formula & space group & system & method & remark & result \\
\hline
orthorhombic CdPbGeO4 & Pmc21, orthorhombic & (100)-plane biaxial strain: +1.6%, cell clamped out of plane & HSEsol+SOC & - & E_strain 4.262 meV/atom; average in-plane stress (tensile positive) 3.035 GPa \\
tetragonal TaNbWMo & I4/mmm, tetragonal & (001) plane strained biaxially by -1% & MACE-MPA-0 (machine-learned potential) & - & atomic volume 16.8 Å^3/atom \\
orthorhombic Cs2Sn2Cl5I & Amm2, orthorhombic & (001) plane strained biaxially by -2% & MACE-MPA-0 (machine-learned potential) & without LO-TO splitting & maximum zone-center phonon frequency (no LO-TO splitting) 245 cm^-1 \\
InAl3P4 & P-4m2 & at 0.5 GPa & evGW0@r2SCAN & - & calculated bandgap 2.35 eV \\
rhombohedral In7P2As3Sb2 & R3m, rhombohedral & - & DFT-r2SCAN & - & minimum optical phonon frequency ω_min at the Γ point (imaginary modes negative) 23.59 cm^-1 \\
tetragonal BiSeO & I4/mmm, tetragonal & - & DFT-r2SCAN & - & minimum optical phonon frequency ω_min at the Γ point (imaginary modes negative) 50.72 cm^-1 \\
SrMg2PtGe & I4mm & - & r2SCAN+SOC & - & average DOS within approximately ±0.2 eV of the Fermi level 0.394 states/eV per atom \\
orthorhombic Sc2OS2 & Cmc21, orthorhombic & - & HSE06+D3(BJ) & - & compression modulus 120 GPa \\
hexagonal TiMoAl & P63/mmc, hexagonal & cell parameters taken from TiNbAl & DFT-HSE06 & - & average DOS within approximately ±0.2 eV of the Fermi level 0.411 states/eV per atom \\
Mg2Y & I4/mmm & - & DFT-r2SCAN & - & average DOS within approximately ±0.2 eV of the Fermi level 0.772 states/eV per atom; mean magnitude of the group velocity on the Fermi surface 4.839 10⁵ m/s; ħω_p (directional average) 4.805 eV; free-carrier plasma energy in the ab plane 4.967 eV; Drude plasma frequency for light polarized along c 4.464 eV; directionally averaged resistivity–mean free path product 13.05 10⁻¹⁶ Ω m² \\
tetragonal Ba3Sc2Cu2O5S2 & I4/mmm, tetragonal & - & DFT-HSE06 & without LO-TO splitting & maximum zone-center phonon frequency (no LO-TO splitting) 719 cm^-1 \\
monoclinic BaNb2O6 & C2/m, monoclinic & -2.4% strain along the [001] axis, no transverse cell relaxation & SevenNet-l3i5 (machine-learned potential) & without LO-TO splitting & maximum zone-center phonon frequency (no LO-TO splitting) 828 cm^-1 \\
Sc2Pt3Al & R-3m & - & AM05 & - & average DOS within approximately ±0.2 eV of the Fermi level 0.515 states/eV per atom \\
trigonal PtSSe & P3m1, trigonal & - & optB88-vdW & - & calculated bandgap 0.00 eV \\
monoclinic Ge2SSe3 & Cm, monoclinic & (001)-plane biaxial strain: -3.6%, cell clamped out of plane & SevenNet-l3i5+D3(BJ) (machine-learned potential) & doubtful: it relaxed to a cell whose proportions differ from the given one's by over 8% & E_strain 14.84 meV/atom; average in-plane stress (tensile positive) -2.678 GPa \\
monoclinic CdMg2Zn2STe4 & Cm, monoclinic & - & DFT-HSE06 & - & maximum zone-centre phonon frequency ω_max of the modelled cell 332.8 cm^-1; ΔE_mix vs. Imm2 CdZn4STe4 and Imm2 CdMg4STe4 7.841 meV/atom \\
BaSr3O4 & Pm-3m & -1% biaxial strain in the (001) plane & HISS & - & calculated bandgap 4.46 eV \\
tetragonal La2CuO2 & I4/mmm, tetragonal & cell parameters taken from La2ZnO2 & DFT-PBEsol & - & average DOS within approximately ±0.2 eV of the Fermi level 0.417 states/eV per atom; ħω_p (directional average) 2.871 eV; free-carrier plasma energy in the ab plane 3.477 eV; Drude plasma frequency for light polarized along c 0.738 eV; directionally averaged resistivity–mean free path product 24.91 10⁻¹⁶ Ω m²; in-plane ρ_0 × λ (⊥ c) 17.00 10⁻¹⁶ Ω m² \\
monoclinic K4Au4SeS3 & Pm, monoclinic & - & evGW0@r2SCAN & - & calculated bandgap 3.56 eV \\
orthorhombic LaHfNi2 & Amm2, orthorhombic & - & DFT-r2SCAN & - & formation energy per atom -0.24 eV atom⁻¹ \\
trigonal In3P2As & P3m1, trigonal & - & DFT-HSE06 & doubtful: it includes the strain energy of another functional's geometry & formation energy per atom -0.34 eV atom⁻¹ \\
ScNbMoGa & P4mm & +0.5% biaxial strain in the (110) plane & DFT-r2SCAN & - & atomic volume 17.7 Å^3/atom \\
monoclinic MgSbO2F & P21/m, monoclinic & +2% strain along the [001] axis, no transverse cell relaxation & BEEF-vdW & - & E_strain 1.836 meV/atom; axial stress under uniaxial loading (tensile positive) 2.365 GPa \\
orthorhombic Ta3Pt2 & Fmmm, orthorhombic & - & DFT-r2SCAN & - & atomic volume 17.0 Å^3/atom \\